{"formula": "Ti(CH3)Cp2 adsorbed on Si-terminated TiSi(210) (axes b < c < a)", "xc": "rev-vdW-DF2", "shortest adsorbate-to-substrate Ti–Si bond distance [Å]": 2.68, "shortest adsorbate-to-substrate C–Ti bond distance [Å]": 2.40, "shortest adsorbate-to-substrate H–Ti bond distance [Å]": 2.07, "r_max(Ti–C), adsorbate-internal bonds [Å]": 2.42, "largest C-C bond length inside the adsorbate [Å]": 1.43}